DFT results

When PtAg4Au3 [C2/m] is calculated with r²SCAN, the 5d-projected local density of states at the Fermi level per eV per platinum atom is 0.45, the 4d-projected local density of states at the Fermi level per eV per silver atom is 0.041 and the 5d-projected local density of states at the Fermi level per eV per gold atom is 0.11.

We ran r²SCAN on VFeRuAl [F-43m] and found that its interband ε_2 at 0.5 eV is 0.44, its interband ε_2 at 0.75 eV is 1.8, its interband ε_2 at 1 eV is 6.2, its interband ε_2 at 1.25 eV is 14, its interband ε_2 at 1.5 eV is 24 and its interband ε_2 at 2 eV is 59.

When Ca2InSbO6 [P21/c] is calculated with r²SCAN, the linear pressure coefficient of E_g is 56.6 meV/GPa, the computed band gap volume deformation potential is -8.90 eV, the computed hydrostatic deformation potential of the lowest direct gap (dE/d ln V) is -8.79 eV and the inverse volume compressibility is 157 GPa.

We ran r²SCAN on Ag3Zn2Ga3 [P-1] and found that its single-crystal elastic constant C11 is 102 GPa, its single-crystal elastic constant C12 is 71.1 GPa, its single-crystal elastic constant C13 is 69.0 GPa, its single-crystal elastic constant C22 is 118 GPa, its single-crystal elastic constant C23 is 66.5 GPa and its single-crystal elastic constant C33 is 120 GPa.

We ran r²SCAN+rVV10 on Rb4La3NpSe8 [R-3m] and found that its mean atoms-in-molecules (AIM) charge on Rb is 0.79 e, its mean atoms-in-molecules (AIM) charge on La is 1.85 e, its mean atoms-in-molecules (AIM) charge on Np is 1.82 e and its mean atoms-in-molecules (AIM) charge on Se is -1.32 e.

When Ti2TaAlC2 [P63/mmc] is calculated with r²SCAN, the average Bader volume of Ti is 10.1 Å^3, the average Bader volume of Ta is 10.9 Å^3, the average Bader volume of Al is 22.4 Å^3 and the average Bader volume of C is 12.1 Å^3.

When CsMnInCl6 [P312] is calculated with r²SCAN+U+rVV10, the magnetic moment on the manganese atom is 4.50 μB.

We ran r²SCAN on NbPt12Ga3 [P4/mmm] and found that its single-crystal elastic constant C11 is 333 GPa, its single-crystal elastic constant C12 is 197 GPa, its single-crystal elastic constant C13 is 194 GPa, its single-crystal elastic constant C33 is 328 GPa, its single-crystal elastic constant C44 is 93.8 GPa and its single-crystal elastic constant C66 is 99.7 GPa.